DFT results

Q: What does PBEsol ΔSCF on r2SCAN+rVV10 geometries give for an In atom (bonded to 3 C, and to O of the surface) of intact adsorbed (3-dimethylaminopropyl)dimethylindium on amorphous InGaZnO₄ surface at a coverage of 6.9 OH per nm² (0.86 nm⁻² coverage) (remark: its lab check passed, but had no case like this; one small patch, and a learned potential made the glass; the surface is metastable, as it has a lower form; partly dissociated, with a bond stretched by over 18%; its calibration, in a metal, may not carry over; a bond of the surface opens)?
A: The binding energy Eb of the indium 3d5/2 level with respect to the vacuum level of the surface without adsorbates (calibrated to one measured line) is 448.50 eV.

Q: What does HSE06 ΔSCF on r2SCAN+rVV10 geometries give for a surface In atom (bonded to 3 P, and to N of the adsorbate; 0.3 Å below the adsorbate-free surface's top heavy atom; one of 2 alike) beside the adsorbed product of the step N2H4 → NHNH2* + H* (N2H4 dissociates at a bond to H) on clean (110)-oriented InP surface (0.68 nm⁻² coverage) (remark: its lab check passed, but had no case like this; its calibration, in a metal, may not carry over; the product may have lower forms)?
A: The binding energy Eb of the indium 3d5/2 level with respect to the vacuum level of the surface without adsorbates (calibrated to one measured line) is 449.08 eV.